DFT results

1. alpha-quartz SiO2 [P3_221, No. 154], Cr_Si center, N↑ − N↓ equivalent to 3 μB at q = -1 and 4 μB at q = -2, higher-lying local minimum at q = -2: HISS (remark: such values missed their lab check) Franck–Condon energy E_FC in final charge state -1, from the ground-state geometry of initial charge state -2 1.59 eV, dimensionless Huang–Rhys coupling constant S for the defect relaxing in charge state -1 from its charge -2 geometry 42, effective vibrational energy ħΩ of the charge -1 state along the -1/-2 configuration coordinate 32 meV, Franck–Condon energy E_FC in final charge state -2, from the ground-state geometry of initial charge state -1 1.53 eV, dimensionless Huang–Rhys coupling constant S for the defect relaxing in charge state -2 from its charge -1 geometry 42, effective vibrational energy ħΩ of the charge -2 state along the -1/-2 configuration coordinate 31 meV